Computed values

According to LAK with a full core hole on r2SCAN geometries, an O atom (neighbours In at 2.08 Å (which has 5 O), In at 2.09 Å (6 O), In at 2.12 Å (5 O)) in amorphous InGaZnO4 of low density (4.75 g/cm³) (defect-free, quenched sample 6, 1 eV broadening, energy scale calibrated to ZnO's measured peak) (remark: such values missed their lab check; a learned potential made the glass) has a photon energy at which the O K-edge absorption cross section first reaches 0.25 Mb of 531.05 eV, an E$_{centroid}$ (O K-edge XAS, 528–548 eV) of 538.04 eV, an energy of the 1st of 2 peaks in the oxygen K-edge X-ray absorption spectrum of 532.9 eV and an E$_{peak}$ (O K-edge XAS, 2nd of 2 peaks) of 537.8 eV.

According to r2SCAN with half a core hole, an O atom (of a hydroxyl; neighbours Zn at 1.99 Å (which has 4 O), Zn at 2.04 Å (4 O), Zn at 2.10 Å (5 O); H at 0.966 Å; 0.97 Å from the defect) at interstitial H (charge +1; as a hydroxyl; nearest metals Zn at 2.3 Å, Zn at 2.4 Å, Zn at 2.4 Å, Zn at 2.5 Å and Zn at 2.9 Å) in amorphous In-Zn oxide (In:Zn = 1:5) (1 eV broadening, energy scale calibrated to ZnO's measured peak) (remark: such values missed their lab check; a learned potential made the glass; includes a lasting rearrangement of the glass) has a photon energy at which the O K-edge absorption cross section first reaches 0.25 Mb of 533.78 eV, an E$_{centroid}$ (O K-edge XAS, 528–548 eV) of 540.35 eV, an energy of the 1st of 5 peaks in the oxygen K-edge X-ray absorption spectrum of 536.3 eV, an E$_{peak}$ (O K-edge XAS, 2nd of 5 peaks) of 538.2 eV, an O K-edge absorption peak energy (3rd of 5 peaks) of 540.0 eV and an O K-edge XAS peak position (4th of 5 peaks) of 542.6 eV.

According to LAK with a full core hole on r2SCAN geometries, an O atom (neighbours In at 2.04 Å (which has 5 O), Zn at 2.06 Å (5 O), Zn at 2.12 Å (4 O), In at 2.13 Å (5 O)) in amorphous In-Zn oxide (In:Zn = 1:2) (defect-free, quenched sample 2, 1 eV broadening, energy scale calibrated to ZnO's measured peak) (remark: such values missed their lab check; a learned potential made the glass) has a photon energy at which the O K-edge absorption cross section first reaches 0.25 Mb of 531.72 eV, an E$_{centroid}$ (O K-edge XAS, 528–548 eV) of 538.46 eV, an energy of the 1st of 5 peaks in the oxygen K-edge X-ray absorption spectrum of 533.4 eV, an E$_{peak}$ (O K-edge XAS, 2nd of 5 peaks) of 535.2 eV, an O K-edge absorption peak energy (3rd of 5 peaks) of 537.2 eV and an O K-edge XAS peak position (4th of 5 peaks) of 542.7 eV.

According to LAK with a full core hole on r2SCAN geometries, an O atom (neighbours Ga at 1.85 Å (which has 4 O), Ga at 1.91 Å (4 O), Zn at 2.07 Å (4 O), Zn at 2.36 Å (5 O)) in a-Ga-Zn-O (cation ratio Ga:Zn = 2:1) (quenched sample no. 3, free of defects, convolved with a 1 eV broadening function, energies calibrated on the observed peak of ZnO) (remark: such values missed their lab check; a learned potential made the glass) has a photon energy at which the O K-edge absorption cross section first reaches 0.25 Mb of 532.74 eV, an E$_{centroid}$ (O K-edge XAS, 528–548 eV) of 538.47 eV, an energy of the 1st of 3 peaks in the oxygen K-edge X-ray absorption spectrum of 534.5 eV, an E$_{peak}$ (O K-edge XAS, 2nd of 3 peaks) of 537.6 eV and an O K-edge absorption peak energy (3rd of 3 peaks) of 542.7 eV.

At the r2SCAN with a full core hole level, an O atom (neighbours Ga at 1.85 Å (which has 4 O), Zn at 2.04 Å (5 O), In at 2.10 Å (5 O)) in amorphous In-Ga-Zn-O (In:Ga:Zn = 2:3:1) (1 eV broadening applied, energies calibrated with the experimental ZnO peak, for defect-free quenched realization 2 after reorganising to a lower-energy structure) (remark: such values missed their lab check; a learned potential made the glass) shows a photon energy at which the O K-edge absorption cross section first reaches 0.25 Mb of 531.42 eV, an E$_{centroid}$ (O K-edge XAS, 528–548 eV) of 538.40 eV, an energy of the 1st of 3 peaks in the oxygen K-edge X-ray absorption spectrum of 534.1 eV, an E$_{peak}$ (O K-edge XAS, 2nd of 3 peaks) of 537.4 eV and an O K-edge absorption peak energy (3rd of 3 peaks) of 544.7 eV.

According to r2SCAN with half a core hole, an O atom (neighbours Ga at 1.84 Å (which has 4 O), Zn at 2.01 Å (4 O), Zn at 2.07 Å (4 O), In at 2.21 Å (6 O)) in amorphous In-Ga-Zn oxide (In:Ga:Zn = 2:1:2) (defect-free, quenched sample 6, 1 eV broadening, energy scale calibrated to ZnO's measured peak) (remark: such values missed their lab check; a learned potential made the glass) has a photon energy at which the O K-edge absorption cross section first reaches 0.25 Mb of 532.89 eV, an E$_{centroid}$ (O K-edge XAS, 528–548 eV) of 538.91 eV, an energy of the 1st of 2 peaks in the oxygen K-edge X-ray absorption spectrum of 535.6 eV and an E$_{peak}$ (O K-edge XAS, 2nd of 2 peaks) of 537.9 eV.

At the r2SCAN with half a core hole level, an O atom (of a hydroxyl; neighbours In at 2.12 Å (which has 5 O), In at 2.19 Å (6 O); H at 0.988 Å; 0.99 Å from the defect) at interstitial H (charge +1; as a hydroxyl; nearest metals In at 2.5 Å, In at 2.6 Å, In at 2.7 Å, In at 2.8 Å and In at 3.0 Å) in non-crystalline In$_2$O$_3$ (broadening width 1 eV, energies corrected to reproduce the experimental peak in ZnO) (remark: such values missed their lab check; a learned potential made the glass) shows a photon energy at which the O K-edge absorption cross section first reaches 0.25 Mb of 532.88 eV, an E$_{centroid}$ (O K-edge XAS, 528–548 eV) of 539.97 eV, an energy of the 1st of 2 peaks in the oxygen K-edge X-ray absorption spectrum of 534.4 eV and an E$_{peak}$ (O K-edge XAS, 2nd of 2 peaks) of 541.1 eV.

According to LAK with a full core hole on r2SCAN geometries, an O atom (neighbours Ga at 1.83 Å (which has 4 O), Ga at 1.92 Å (4 O), Ga at 1.96 Å (5 O), Zn at 2.39 Å (5 O); 3.71 Å from the defect) at an O vacancy (charge +2; the missing O was bonded to 3 Ga; nearest metals Ga at 1.9 Å, Ga at 2.6 Å, Ga at 2.8 Å, Ga at 3.0 Å and Ga at 3.0 Å) in amorphous Ga-Zn oxide (Ga:Zn = 5:1) (1 eV broadening, energy scale calibrated to ZnO's measured peak) (remark: such values missed their lab check; a learned potential made the glass; includes a lasting rearrangement of the glass) has a photon energy at which the O K-edge absorption cross section first reaches 0.25 Mb of 532.83 eV, an E$_{centroid}$ (O K-edge XAS, 528–548 eV) of 538.73 eV, an energy of the 1st of 3 peaks in the oxygen K-edge X-ray absorption spectrum of 534.3 eV, an E$_{peak}$ (O K-edge XAS, 2nd of 3 peaks) of 536.2 eV and an O K-edge absorption peak energy (3rd of 3 peaks) of 540.8 eV.

According to r2SCAN with a full core hole, an O atom (neighbours Ga at 1.84 Å (which has 4 O), Zn at 1.98 Å (4 O), Zn at 2.09 Å (4 O), Zn at 2.16 Å (4 O)) in amorphous In-Ga-Zn-O (In:Ga:Zn = 1:4:1) (quenched sample no. 8, free of defects, convolved with a 1 eV broadening function, energies calibrated on the observed peak of ZnO) (remark: such values missed their lab check; a learned potential made the glass) has a photon energy at which the O K-edge absorption cross section first reaches 0.25 Mb of 532.42 eV, an E$_{centroid}$ (O K-edge XAS, 528–548 eV) of 538.40 eV, an energy of the 1st of 3 peaks in the oxygen K-edge X-ray absorption spectrum of 535.1 eV, an E$_{peak}$ (O K-edge XAS, 2nd of 3 peaks) of 537.9 eV and an O K-edge absorption peak energy (3rd of 3 peaks) of 545.4 eV.

At the r2SCAN with a full core hole level, an O atom (neighbours In at 2.07 Å (which has 5 O), In at 2.13 Å (6 O), In at 2.17 Å (5 O), In at 2.25 Å (5 O)) in a-In-Zn-O (cation ratio In:Zn = 2:1) (quenched sample no. 6, free of defects, convolved with a 1 eV broadening function, energies calibrated on the observed peak of ZnO) (remark: such values missed their lab check; a learned potential made the glass) shows a photon energy at which the O K-edge absorption cross section first reaches 0.25 Mb of 531.65 eV, an E$_{centroid}$ (O K-edge XAS, 528–548 eV) of 538.62 eV, an energy of the 1st of 3 peaks in the oxygen K-edge X-ray absorption spectrum of 533.1 eV, an E$_{peak}$ (O K-edge XAS, 2nd of 3 peaks) of 537.4 eV and an O K-edge absorption peak energy (3rd of 3 peaks) of 544.3 eV.

At the r2SCAN with half a core hole level, the mean spectrum of 8 random O atoms in amorphous In-Ga-Zn-O (In:Ga:Zn = 3:2:1) (quenched sample no. 4, free of defects, convolved with a 1 eV broadening function, energies calibrated on the observed peak of ZnO) (remark: such values missed their lab check; a learned potential made the glass) shows a photon energy at which the O K-edge absorption cross section first reaches 0.25 Mb of 531.90 eV, an E$_{centroid}$ (O K-edge XAS, 528–548 eV) of 538.79 eV, an energy of the 1st of 2 peaks in the oxygen K-edge X-ray absorption spectrum of 534.5 eV and an E$_{peak}$ (O K-edge XAS, 2nd of 2 peaks) of 536.4 eV.

According to r2SCAN with half a core hole, an O atom (neighbours Ga at 1.85 Å (which has 5 O), In at 2.04 Å (6 O), In at 2.24 Å (6 O)) in a-In-Ga-O (cation ratio In:Ga = 1:5) (quenched sample no. 2, free of defects, convolved with a 1 eV broadening function, energies calibrated on the observed peak of ZnO) (remark: such values missed their lab check; a learned potential made the glass) has a photon energy at which the O K-edge absorption cross section first reaches 0.25 Mb of 531.72 eV, an E$_{centroid}$ (O K-edge XAS, 528–548 eV) of 538.74 eV, an energy of the 1st of 3 peaks in the oxygen K-edge X-ray absorption spectrum of 534.5 eV, an E$_{peak}$ (O K-edge XAS, 2nd of 3 peaks) of 537.8 eV and an O K-edge absorption peak energy (3rd of 3 peaks) of 539.6 eV.

At the LAK with a full core hole on r2SCAN geometries level, an O atom (neighbours Ga at 1.86 Å (which has 4 O), In at 2.09 Å (5 O), In at 2.12 Å (6 O)) in amorphous In-Ga oxide (In:Ga = 1:1) (defect-free, quenched sample 8, 1 eV broadening, energy scale calibrated to ZnO's measured peak) (remark: such values missed their lab check; a learned potential made the glass) shows a photon energy at which the O K-edge absorption cross section first reaches 0.25 Mb of 532.07 eV, an E$_{centroid}$ (O K-edge XAS, 528–548 eV) of 538.59 eV, an energy of the 1st of 4 peaks in the oxygen K-edge X-ray absorption spectrum of 533.8 eV, an E$_{peak}$ (O K-edge XAS, 2nd of 4 peaks) of 538.1 eV, an O K-edge absorption peak energy (3rd of 4 peaks) of 543.2 eV and an O K-edge XAS peak position (4th of 4 peaks) of 547.3 eV.

At the r2SCAN with a full core hole level, an O atom (neighbours Ga at 1.84 Å (which has 4 O), Ga at 1.86 Å (4 O), In at 2.27 Å (5 O)) in amorphous In-Ga-Zn-O (In:Ga:Zn = 2:2:1) (quenched sample no. 6, free of defects, convolved with a 1 eV broadening function, energies calibrated on the observed peak of ZnO) (remark: such values missed their lab check; a learned potential made the glass) shows a photon energy at which the O K-edge absorption cross section first reaches 0.25 Mb of 532.27 eV, an E$_{centroid}$ (O K-edge XAS, 528–548 eV) of 538.71 eV, an energy of the 1st of 4 peaks in the oxygen K-edge X-ray absorption spectrum of 533.8 eV, an E$_{peak}$ (O K-edge XAS, 2nd of 4 peaks) of 536.5 eV, an O K-edge absorption peak energy (3rd of 4 peaks) of 541.5 eV and an O K-edge XAS peak position (4th of 4 peaks) of 546.9 eV.

According to r2SCAN with half a core hole, an O atom (neighbours Ga at 1.85 Å (which has 4 O), In at 2.14 Å (5 O), In at 2.18 Å (5 O); 2.61 Å from the defect) at an O vacancy (charge 0; the missing O was bonded to 3 In and 1 Ga; nearest metals In at 1.5 Å, In at 2.4 Å, Ga at 2.5 Å, In at 2.6 Å and In at 2.8 Å) in a-In-Ga-O (cation ratio In:Ga = 3:1) (broadening width 1 eV, energies corrected to reproduce the experimental peak in ZnO) (remark: such values missed their lab check; a learned potential made the glass; it may ionize in a larger cell; includes a lasting rearrangement of the glass) has a photon energy at which the O K-edge absorption cross section first reaches 0.25 Mb of 531.37 eV, an E$_{centroid}$ (O K-edge XAS, 528–548 eV) of 538.38 eV, an energy of the 1st of 6 peaks in the oxygen K-edge X-ray absorption spectrum of 533.0 eV, an E$_{peak}$ (O K-edge XAS, 2nd of 6 peaks) of 534.2 eV, an O K-edge absorption peak energy (3rd of 6 peaks) of 536.3 eV and an O K-edge XAS peak position (4th of 6 peaks) of 538.2 eV.

According to r2SCAN with a full core hole, an O atom (neighbours Ga at 1.82 Å (which has 4 O), Ga at 1.93 Å (5 O), Ga at 2.01 Å (5 O)) in a-In-Ga-O (cation ratio In:Ga = 1:2) (quenched sample no. 5, free of defects, convolved with a 1 eV broadening function, energies calibrated on the observed peak of ZnO) (remark: such values missed their lab check; a learned potential made the glass) has a photon energy at which the O K-edge absorption cross section first reaches 0.25 Mb of 532.51 eV, an E$_{centroid}$ (O K-edge XAS, 528–548 eV) of 538.87 eV, an energy of the 1st of 2 peaks in the oxygen K-edge X-ray absorption spectrum of 534.3 eV and an E$_{peak}$ (O K-edge XAS, 2nd of 2 peaks) of 539.0 eV.

According to r2SCAN with a full core hole, an O atom (neighbours Ga at 1.89 Å (which has 4 O), Ga at 1.90 Å (4 O), Ga at 1.99 Å (4 O), Zn at 2.48 Å (4 O); 2.62 Å from the defect) at an O vacancy (charge +2; the missing O was bonded to 1 Ga and 3 Zn; nearest metals Ga at 2.2 Å, Zn at 2.7 Å, Zn at 2.8 Å, Zn at 2.8 Å and Zn at 3.1 Å) in a-Ga-Zn-O (cation ratio Ga:Zn = 1:1) (broadening width 1 eV, energies corrected to reproduce the experimental peak in ZnO) (remark: such values missed their lab check; a learned potential made the glass; includes a lasting rearrangement of the glass) has a photon energy at which the O K-edge absorption cross section first reaches 0.25 Mb of 533.24 eV, an E$_{centroid}$ (O K-edge XAS, 528–548 eV) of 538.28 eV and an energy of the sole O K-edge XANES peak of 534.8 eV.

According to LAK with a full core hole on r2SCAN geometries, an O atom (neighbours Ga at 1.90 Å (which has 4 O), Zn at 2.10 Å (4 O), In at 2.22 Å (5 O), In at 2.26 Å (6 O); 2.76 Å from the defect) at an O vacancy (charge +2; the missing O was bonded to 2 In, 1 Ga and 1 Zn; nearest metals Zn at 2.2 Å, In at 2.3 Å, In at 2.3 Å, Ga at 2.9 Å and Ga at 3.2 Å) in amorphous In-Ga-Zn-O (In:Ga:Zn = 1:3:2) (broadening width 1 eV, energies corrected to reproduce the experimental peak in ZnO) (remark: such values missed their lab check; a learned potential made the glass) has a photon energy at which the O K-edge absorption cross section first reaches 0.25 Mb of 531.65 eV, an E$_{centroid}$ (O K-edge XAS, 528–548 eV) of 538.33 eV, an energy of the 1st of 3 peaks in the oxygen K-edge X-ray absorption spectrum of 534.6 eV, an E$_{peak}$ (O K-edge XAS, 2nd of 3 peaks) of 538.8 eV and an O K-edge absorption peak energy (3rd of 3 peaks) of 541.8 eV.

According to r2SCAN with a full core hole, an O atom (neighbours In at 2.07 Å (which has 5 O), In at 2.19 Å (5 O), In at 2.19 Å (6 O)) in amorphous In-Ga-Zn-O (In:Ga:Zn = 10:1:1) (quenched sample no. 5, free of defects, convolved with a 1 eV broadening function, energies calibrated on the observed peak of ZnO) (remark: such values missed their lab check; a learned potential made the glass) has a photon energy at which the O K-edge absorption cross section first reaches 0.25 Mb of 531.14 eV, an E$_{centroid}$ (O K-edge XAS, 528–548 eV) of 538.03 eV, an energy of the 1st of 3 peaks in the oxygen K-edge X-ray absorption spectrum of 532.6 eV, an E$_{peak}$ (O K-edge XAS, 2nd of 3 peaks) of 535.9 eV and an O K-edge absorption peak energy (3rd of 3 peaks) of 538.7 eV.

According to r2SCAN with a full core hole, an O atom (neighbours Ga at 1.87 Å (which has 5 O), Zn at 2.02 Å (4 O), Ga at 2.10 Å (5 O), In at 2.25 Å (5 O)) in amorphous In-Ga-Zn-O (In:Ga:Zn = 1:1:4) (quenched sample no. 6, free of defects, convolved with a 1 eV broadening function, energies calibrated on the observed peak of ZnO) (remark: such values missed their lab check; a learned potential made the glass) has a photon energy at which the O K-edge absorption cross section first reaches 0.25 Mb of 532.17 eV, an E$_{centroid}$ (O K-edge XAS, 528–548 eV) of 539.01 eV, an energy of the 1st of 2 peaks in the oxygen K-edge X-ray absorption spectrum of 534.2 eV and an E$_{peak}$ (O K-edge XAS, 2nd of 2 peaks) of 539.5 eV.

At the LAK with a full core hole on r2SCAN geometries level, a hydroxyl's O at interstitial H (charge +1) in a-In-Zn-O (cation ratio In:Zn = 1:1) (remark: such values missed their lab check; a learned potential made the glass; some sites aren't minima in HSE06; some sites include a lasting rearrangement of the glass) shows an O K-edge onset (σ = 0.25 Mb, 1 eV broadening, calibrated to expt. ZnO peak, avg. of 28 sites) of 533.21 eV, a min E$_{onset}$ of the O K edge (28 sites, σ$_{abs}$ = 0.25 Mb, broadening 1 eV, aligned to exp. ZnO peak) of 532.38 eV, an upper end of the range of oxygen K-edge onsets across 28 sites (defined at 0.25 Mb, 1 eV spectral broadening, energy axis calibrated with the measured ZnO peak) of 533.94 eV, a standard deviation (1σ) of the O K-edge absorption onset over 28 sites of 0.40 eV, an average O K-edge NEXAFS onset energy (9 sites each bonded to 2 In and 1 Zn, 0.25 Mb cross-section criterion, 1 eV broadening, aligned using the experimental ZnO peak) of 533.15 eV and a mean O K-edge absorption onset over the 8 sites bonded to 3 In (cross-section threshold 0.25 Mb, 1 eV broadening, calibrated to the measured ZnO peak) of 532.92 eV.

At the r2SCAN with a full core hole level, the mean spectrum of 8 random O atoms in amorphous In-Ga-Zn-O (In:Ga:Zn = 4:2:3) (quenched sample no. 6, free of defects, convolved with a 1 eV broadening function, energies calibrated on the observed peak of ZnO) (remark: such values missed their lab check; a learned potential made the glass) shows a photon energy at which the O K-edge absorption cross section first reaches 0.25 Mb of 531.81 eV, an E$_{centroid}$ (O K-edge XAS, 528–548 eV) of 538.58 eV, an energy of the 1st of 2 peaks in the oxygen K-edge X-ray absorption spectrum of 534.2 eV and an E$_{peak}$ (O K-edge XAS, 2nd of 2 peaks) of 537.8 eV.

According to r2SCAN with a full core hole, an O atom (neighbours Ga at 1.94 Å (which has 4 O), Zn at 2.00 Å (5 O), Zn at 2.03 Å (4 O), In at 2.17 Å (5 O); 2.52 Å from the defect) at an O vacancy (charge +2; the missing O was bonded to 1 In, 1 Ga and 2 Zn; nearest metals Ga at 2.2 Å, Zn at 2.2 Å, Zn at 2.3 Å, In at 2.5 Å and Zn at 2.9 Å) in amorphous In-Ga-Zn-O (In:Ga:Zn = 1:3:6) (broadening width 1 eV, energies corrected to reproduce the experimental peak in ZnO) (remark: such values missed their lab check; a learned potential made the glass) has a photon energy at which the O K-edge absorption cross section first reaches 0.25 Mb of 532.36 eV, an E$_{centroid}$ (O K-edge XAS, 528–548 eV) of 538.46 eV, an energy of the 1st of 3 peaks in the oxygen K-edge X-ray absorption spectrum of 533.9 eV, an E$_{peak}$ (O K-edge XAS, 2nd of 3 peaks) of 535.2 eV and an O K-edge absorption peak energy (3rd of 3 peaks) of 543.4 eV.

At the r2SCAN with a full core hole level, an O atom (neighbours Ga at 1.80 Å (which has 3 O), Ga at 1.86 Å (4 O), Zn at 1.99 Å (4 O); 2.76 Å from the defect) at an O vacancy (charge +2; the missing O was bonded to 2 Ga and 1 Zn; nearest metals Ga at 2.1 Å, Zn at 2.6 Å, Zn at 3.0 Å, Ga at 3.3 Å and Zn at 3.4 Å) in a-Ga-Zn-O (cation ratio Ga:Zn = 1:5) (broadening width 1 eV, energies corrected to reproduce the experimental peak in ZnO) (remark: such values missed their lab check; a learned potential made the glass) shows a photon energy at which the O K-edge absorption cross section first reaches 0.25 Mb of 531.96 eV, an E$_{centroid}$ (O K-edge XAS, 528–548 eV) of 538.86 eV, an energy of the 1st of 2 peaks in the oxygen K-edge X-ray absorption spectrum of 533.2 eV and an E$_{peak}$ (O K-edge XAS, 2nd of 2 peaks) of 538.6 eV.